Relaxed structures from a DFT study of these cases, among others:
- the reaction O(surface) + H2S(g) → S(surface) + H2O(g) on initially bare α-MoO3(010), after replacing 0.8 O per nm² by S
- the reaction O(surface) + 1/2 S2(g) → S(surface) + 1/2 O2(g) on initially bare α-MoO3(010), after replacing 0.8 O per nm² by S
- the reaction O(surface) + H2S(g) → S(surface) + H2O(g) on initially bare α-MoO3(010), after replacing 1.5 O per nm² by S
- the reaction O(surface) + 1/2 S2(g) → S(surface) + 1/2 O2(g) on initially bare α-MoO3(010), after replacing 1.5 O per nm² by S
- the reaction O(surface) + H2S(g) → S(surface) + H2O(g) on initially bare α-MoO3(010), after replacing 3.1 O per nm² by S
- the reaction O(surface) + 1/2 S2(g) → S(surface) + 1/2 O2(g) on initially bare α-MoO3(010), after replacing 3.1 O per nm² by S
- the reaction O(surface) + H2S(g) → S(surface) + H2O(g) on initially bare α-MoO3(010), after replacing 5.4 O per nm² by S
- the reaction O(surface) + 1/2 S2(g) → S(surface) + 1/2 O2(g) on initially bare α-MoO3(010), after replacing 5.4 O per nm² by S

They can include metastable forms and reference structures, such as a clean host or a free molecule. Learned potentials proposed many of the starting structures, and made any amorphous part.

The surface at one coverage (Mo18O53S), relaxed in r2SCAN+rVV10 with the first 27 atoms held:
72
Lattice="11.0355 0 0 0 11.7096 0 0 0 26" pbc="T T F"
O 2.753 3.767 2
O 6.432 3.767 2
O 10.111 3.767 2
O 2.753 7.671 2
O 6.432 7.671 2
O 10.111 7.671 2
O 2.753 11.574 2
O 6.432 11.574 2
O 10.111 11.574 2
Mo 2.754 3.602 3.657
Mo 6.432 3.602 3.657
Mo 10.111 3.602 3.657
Mo 2.754 7.505 3.657
Mo 6.432 7.505 3.657
Mo 10.111 7.505 3.657
Mo 2.754 11.409 3.657
Mo 6.432 11.409 3.657
Mo 10.111 11.409 3.657
O 2.754 1.868 3.876
O 6.432 1.868 3.876
O 10.111 1.868 3.876
O 2.754 5.771 3.876
O 6.432 5.771 3.876
O 10.111 5.771 3.876
O 2.754 9.674 3.876
O 6.432 9.674 3.876
O 10.111 9.674 3.876
O 0.915 3.901 4.196
O 4.592 3.901 4.196
O 8.271 3.9 4.178
O 0.914 7.803 4.193
O 4.593 7.803 4.193
O 8.271 7.806 4.198
O 0.914 11.706 4.194
O 4.593 11.706 4.194
O 8.271 11.702 4.194
O 2.754 3.899 6.032
O 6.431 3.893 6.035
O 10.112 3.893 6.035
O 2.754 7.805 6.032
O 6.432 7.803 6.027
O 10.11 7.803 6.027
O 2.754 11.702 6.031
O 6.433 11.705 6.031
O 10.11 11.705 6.03
O 0.916 2.026 6.34
O 4.591 2.026 6.34
O 8.271 2.033 6.312
O 0.915 5.935 6.342
O 4.592 5.935 6.342
O 8.271 5.921 6.32
O 0.913 9.833 6.342
O 4.594 9.833 6.342
O 8.271 9.832 6.382
Mo 0.914 0.292 6.566
Mo 4.593 0.292 6.566
Mo 8.272 0.304 6.561
Mo 0.912 4.199 6.562
Mo 4.596 4.199 6.562
Mo 8.271 4.195 6.574
Mo 0.914 8.098 6.566
Mo 4.593 8.098 6.566
Mo 8.271 8.092 6.563
O 0.913 0.131 8.224
O 4.595 0.131 8.224
O 8.272 0.185 8.225
O 0.904 4.03 8.221
O 4.603 4.03 8.221
O 0.91 7.936 8.225
O 4.597 7.936 8.225
O 8.271 7.881 8.217
S 8.271 4.017 8.666

The surface at one coverage (Mo18O52S2), relaxed in r2SCAN+rVV10 with the first 27 atoms held:
72
Lattice="11.0355 0 0 0 11.7096 0 0 0 26" pbc="T T F"
O 2.753 3.767 2
O 6.432 3.767 2
O 10.111 3.767 2
O 2.753 7.671 2
O 6.432 7.671 2
O 10.111 7.671 2
O 2.753 11.574 2
O 6.432 11.574 2
O 10.111 11.574 2
Mo 2.754 3.602 3.657
Mo 6.432 3.602 3.657
Mo 10.111 3.602 3.657
Mo 2.754 7.505 3.657
Mo 6.432 7.505 3.657
Mo 10.111 7.505 3.657
Mo 2.754 11.409 3.657
Mo 6.432 11.409 3.657
Mo 10.111 11.409 3.657
O 2.754 1.868 3.876
O 6.432 1.868 3.876
O 10.111 1.868 3.876
O 2.754 5.771 3.876
O 6.432 5.771 3.876
O 10.111 5.771 3.876
O 2.754 9.674 3.876
O 6.432 9.674 3.876
O 10.111 9.674 3.876
O 0.914 3.903 4.184
O 4.594 3.901 4.195
O 8.27 3.901 4.195
O 0.914 7.8 4.2
O 4.593 7.803 4.194
O 8.272 7.803 4.194
O 0.914 11.704 4.18
O 4.594 11.707 4.196
O 8.271 11.707 4.196
O 2.756 3.895 6.026
O 6.432 3.902 6.033
O 10.108 3.895 6.026
O 2.752 7.802 6.03
O 6.432 7.804 6.032
O 10.112 7.802 6.03
O 2.753 11.702 6.034
O 6.432 11.703 6.033
O 10.111 11.702 6.034
O 0.914 2.029 6.306
O 4.596 2.031 6.338
O 8.268 2.031 6.338
O 4.593 5.936 6.342
O 8.271 5.936 6.342
O 4.592 9.833 6.341
O 8.273 9.833 6.34
O 0.914 5.918 6.376
O 0.914 9.838 6.358
Mo 0.914 0.304 6.566
Mo 4.59 0.297 6.561
Mo 8.274 0.297 6.561
Mo 0.915 4.181 6.566
Mo 4.59 4.2 6.56
Mo 8.275 4.2 6.56
Mo 0.914 8.102 6.565
Mo 4.592 8.1 6.566
Mo 8.272 8.1 6.566
O 4.581 0.13 8.221
O 8.283 0.13 8.221
O 4.577 4.029 8.219
O 8.288 4.029 8.219
O 0.914 7.937 8.226
O 4.589 7.94 8.225
O 8.275 7.94 8.225
S 0.914 0.208 8.667
S 0.915 3.913 8.654

The surface at one coverage (Mo18O50S4), relaxed in r2SCAN+rVV10 with the first 27 atoms held:
72
Lattice="11.0355 0 0 0 11.7096 0 0 0 26" pbc="T T F"
O 2.753 3.767 2
O 6.432 3.767 2
O 10.111 3.767 2
O 2.753 7.671 2
O 6.432 7.671 2
O 10.111 7.671 2
O 2.753 11.574 2
O 6.432 11.574 2
O 10.111 11.574 2
Mo 2.754 3.602 3.657
Mo 6.432 3.602 3.657
Mo 10.111 3.602 3.657
Mo 2.754 7.505 3.657
Mo 6.432 7.505 3.657
Mo 10.111 7.505 3.657
Mo 2.754 11.409 3.657
Mo 6.432 11.409 3.657
Mo 10.111 11.409 3.657
O 2.754 1.868 3.876
O 6.432 1.868 3.876
O 10.111 1.868 3.876
O 2.754 5.771 3.876
O 6.432 5.771 3.876
O 10.111 5.771 3.876
O 2.754 9.674 3.876
O 6.432 9.674 3.876
O 10.111 9.674 3.876
O 0.914 3.902 4.191
O 4.595 3.902 4.184
O 8.27 3.901 4.192
O 0.915 7.805 4.194
O 4.592 7.807 4.199
O 8.271 7.803 4.185
O 0.915 11.708 4.194
O 4.592 11.704 4.195
O 8.271 11.706 4.186
O 2.749 3.897 6.03
O 10.115 3.897 6.023
O 2.754 7.809 6.029
O 6.432 7.802 6.025
O 10.11 7.805 6.03
O 2.754 11.708 6.032
O 6.431 11.707 6.029
O 10.111 11.7 6.029
O 6.433 3.886 6.066
O 0.913 2.032 6.336
O 4.587 2.039 6.306
O 0.915 5.942 6.338
O 4.59 5.929 6.32
O 0.916 9.839 6.34
O 8.278 2.025 6.351
O 8.274 5.935 6.356
O 4.594 9.84 6.379
O 8.269 9.833 6.356
Mo 0.911 0.299 6.56
Mo 4.595 0.311 6.555
Mo 8.272 0.294 6.563
Mo 0.914 4.206 6.555
Mo 4.591 4.203 6.565
Mo 8.274 4.201 6.557
Mo 0.912 8.105 6.561
Mo 4.596 8.101 6.558
Mo 8.271 8.1 6.564
O 0.901 0.134 8.221
O 4.606 0.19 8.221
O 0.909 4.032 8.215
O 0.904 7.939 8.221
O 4.607 7.887 8.214
S 8.27 0.112 8.663
S 4.591 4.014 8.661
S 8.282 4.004 8.658
S 8.266 7.913 8.664

The surface at one coverage (Mo18O47S7), relaxed in r2SCAN+rVV10 with the first 27 atoms held:
72
Lattice="11.0355 0 0 0 11.7096 0 0 0 26" pbc="T T F"
O 2.753 3.767 2
O 6.432 3.767 2
O 10.111 3.767 2
O 2.753 7.671 2
O 6.432 7.671 2
O 10.111 7.671 2
O 2.753 11.574 2
O 6.432 11.574 2
O 10.111 11.574 2
Mo 2.754 3.602 3.657
Mo 6.432 3.602 3.657
Mo 10.111 3.602 3.657
Mo 2.754 7.505 3.657
Mo 6.432 7.505 3.657
Mo 10.111 7.505 3.657
Mo 2.754 11.409 3.657
Mo 6.432 11.409 3.657
Mo 10.111 11.409 3.657
O 2.754 1.868 3.876
O 6.432 1.868 3.876
O 10.111 1.868 3.876
O 2.754 5.771 3.876
O 6.432 5.771 3.876
O 10.111 5.771 3.876
O 2.754 9.674 3.876
O 6.432 9.674 3.876
O 10.111 9.674 3.876
O 8.271 0.002 4.191
O 0.917 3.902 4.188
O 4.59 3.902 4.188
O 8.271 3.9 4.186
O 0.915 7.806 4.19
O 4.592 7.806 4.19
O 8.271 7.808 4.182
O 0.916 11.708 4.188
O 4.591 11.708 4.188
O 6.437 0.002 6.017
O 10.106 0.002 6.017
O 6.436 3.904 6.02
O 10.106 3.904 6.02
O 2.754 7.796 6.046
O 2.754 3.89 6.057
O 6.432 7.793 6.052
O 10.111 7.794 6.052
O 2.754 11.707 6.059
O 0.914 5.938 6.343
O 4.593 5.938 6.343
O 8.271 5.95 6.297
O 0.91 9.85 6.35
O 4.598 9.85 6.35
O 8.271 9.841 6.316
O 0.905 2.036 6.352
O 4.602 2.036 6.352
O 8.271 2.043 6.373
Mo 8.271 4.223 6.548
Mo 0.914 8.117 6.545
Mo 4.593 8.117 6.545
Mo 0.911 0.305 6.556
Mo 4.596 0.305 6.556
Mo 8.271 0.304 6.552
Mo 0.913 4.209 6.554
Mo 4.595 4.209 6.554
Mo 8.271 8.115 6.554
O 8.271 0.089 8.209
O 8.271 4.099 8.215
S 0.922 7.912 8.649
S 4.585 7.912 8.649
S 0.905 0.112 8.658
S 4.603 0.112 8.658
S 0.908 4.024 8.657
S 4.599 4.024 8.657
S 8.272 7.915 8.652

The surface at one coverage (Mo18O45S9), relaxed in r2SCAN+rVV10 with the first 27 atoms held:
72
Lattice="11.0355 0 0 0 11.7096 0 0 0 26" pbc="T T F"
O 2.753 3.767 2
O 6.432 3.767 2
O 10.111 3.767 2
O 2.753 7.671 2
O 6.432 7.671 2
O 10.111 7.671 2
O 2.753 11.574 2
O 6.432 11.574 2
O 10.111 11.574 2
Mo 2.754 3.602 3.657
Mo 6.432 3.602 3.657
Mo 10.111 3.602 3.657
Mo 2.754 7.505 3.657
Mo 6.432 7.505 3.657
Mo 10.111 7.505 3.657
Mo 2.754 11.409 3.657
Mo 6.432 11.409 3.657
Mo 10.111 11.409 3.657
O 2.754 1.868 3.876
O 6.432 1.868 3.876
O 10.111 1.868 3.876
O 2.754 5.771 3.876
O 6.432 5.771 3.876
O 10.111 5.771 3.876
O 2.754 9.674 3.876
O 6.432 9.674 3.876
O 10.111 9.674 3.876
O 0.914 0.003 4.184
O 4.593 0.003 4.184
O 8.271 0.003 4.184
O 0.914 3.906 4.184
O 4.593 3.906 4.184
O 8.271 3.906 4.184
O 0.914 7.809 4.184
O 4.593 7.809 4.184
O 8.271 7.809 4.184
O 2.754 3.9 6.04
O 6.432 3.9 6.04
O 10.111 3.9 6.04
O 2.754 7.803 6.04
O 6.432 7.803 6.04
O 10.111 7.803 6.04
O 2.754 11.706 6.04
O 6.432 11.707 6.04
O 10.111 11.706 6.04
O 0.914 2.049 6.343
O 4.593 2.048 6.342
O 8.271 2.048 6.342
O 0.914 5.952 6.342
O 4.593 5.951 6.342
O 8.272 5.952 6.343
O 0.915 9.855 6.343
O 4.592 9.855 6.342
O 8.271 9.855 6.343
Mo 0.915 0.318 6.543
Mo 4.593 0.317 6.543
Mo 8.271 0.317 6.543
Mo 0.914 4.221 6.543
Mo 4.593 4.22 6.543
Mo 8.271 4.221 6.542
Mo 0.914 8.124 6.543
Mo 4.593 8.124 6.543
Mo 8.271 8.124 6.542
S 0.915 0.119 8.647
S 4.592 0.118 8.647
S 8.271 0.118 8.647
S 0.914 4.021 8.647
S 4.593 4.021 8.647
S 8.271 4.021 8.647
S 0.914 7.924 8.647
S 4.593 7.924 8.647
S 8.271 7.925 8.647
